Computed values

potassium indium aluminum telluride K3In2AlTe6 (I4/mcm, #140), (110) face by r2SCAN+rVV10 => E_vac − E_VBM 3.5 eV